crystal  space group  system  functional  remark  result
W2MoCrN4  Cm  -  DFT-r2SCAN  -  electronic DOS in a window of about ±0.4 eV centered on the Fermi energy 0.449 states/eV per atom; spin polarization near the Fermi level 21.84 %; max. atomic spin moment ms 2.144 μB
Cd1 Mg5 Se1 Te5  No. 157  -  DFT-PBE  -  volume per atom 33.4 A^3/atom
Ga2 Hf3 Zr1  No. 42  -  DFT (LDA)  doubtful: it includes the strain energy of another functional's geometry  E_f -0.44 eV per atom
epsilon-Ag3Sn  -  In atom occupying a Sn lattice site, doped with 25% indium  DFT-PBE  -  electronic DOS in a window of about ±0.4 eV centered on the Fermi energy 0.271 states/eV per atom